Calculated properties

NbReB4 in P-6m2, point defect V_B^{×} (site 1 of 6), 48-atom cell, from the pure elements | MACE-MPA-0 (machine-learned potential) | energy of formation: 2.1 eV
HfTaNb2N4 in P3m1, S substituting for N (next to 3 Hf and 3 Nb), 1 in 16 | DFT-PBE | density of states within about 0.4 eV of the Fermi energy: 0.259 states/eV per atom
(11-20) Na3Cl2Br surface in P-6m2, 8.0 Å film | hybrid DFT (HSE06) | theoretical electronic band gap: 5.4 eV
MgGeN2 (magnesium germanium nitride) in R-3m | DFT-PBEsol | lattice constant a: 2.964 angstrom | unit-cell edge length c: 14.92 angstrom | density: 5.482 g/cc | ⟨d_NN⟩: 2.079 angstrom | minimum atomic pair distance r_min: 2.040 angstrom [measured: MgGeN2 (Pna21): density = 4.41 g/cm³ (X-ray density, X-ray powder diffraction)]
BaN2 (barium diazenide) in C2/c, point defect Zr_Ba, 25% Zr | LAK | density of states within about 0.4 eV of the Fermi energy: 0.474 states/eV per atom
ordered Sn0.625Si0.375 in P-43m | optB88-vdW | E_form: 0.2 eV atom⁻¹
(111) vacancy-ordered double perovskite Rb2WCl6 surface in Fm-3m, 11.4 Å film | DFT-PBEsol | surface energy σ: 0.1 J m⁻²
HfTiN in Cmmm | DFT-PBEsol | density of states within about 0.4 eV of the Fermi energy: 0.473 states/eV per atom